r2SCAN meta-GGA run on Ru2Ir [Cmcm] finished: formation energy = -0.06 eV/atom
HSEsol run on orthorhombic Cs2CaTe2 [Ibam] finished: formation energy = -1.40 eV/atom
r2SCAN meta-GGA run on ZrIrSb [F-43m] finished: formation energy = -1.11 eV/atom
r2SCAN meta-GGA run on orthorhombic La3IrSn [Pnma] finished: formation energy = -0.86 eV/atom
r2SCAN meta-GGA run on monoclinic Nb2Te2S [P21/m] finished: formation energy = -0.78 eV/atom
r2SCAN+U run on triclinic Zn7Fe4Sn(PO4)8 [P1] finished: formation energy = -2.15 eV/atom
r2SCAN meta-GGA run on orthorhombic Ag5SiO4 [Pnnm] finished: formation energy = -1.00 eV/atom
r2SCAN meta-GGA run on tetragonal ZnBe3Te4 [I-42m] finished: formation energy = -0.48 eV/atom
HSEsol run on tetragonal HgBeTe2 [I-42d] finished: formation energy = -0.37 eV/atom
r2SCAN+rVV10 run on orthorhombic perovskite SrSnO3 [Pnma] finished: formation energy = -2.56 eV/atom
r2SCAN meta-GGA run on Nb5Al [Cmmm] finished: formation energy = -0.13 eV/atom
r2SCAN0 run on Sr23Ca8CrO32 [P4/mmm] finished: formation energy = -2.94 eV/atom
r2SCAN meta-GGA run on monoclinic V2O(AsO4) [C2/m] finished: formation energy = -2.03 eV/atom
r2SCAN meta-GGA run on tysonite LaF3 [P-3c1] finished: formation energy = -4.51 eV/atom [experiment: formation enthalpy -405 kcal/mol, or -4.39 eV/atom (298 K)]
HSE06 hybrid DFT run on monoclinic Ag2PbO2 [C2/c] finished: formation energy = -0.49 eV/atom
r2SCAN meta-GGA run on rhombohedral Zr12Nb4C16N [R3m], no spin finished: formation energy = -0.76 eV/atom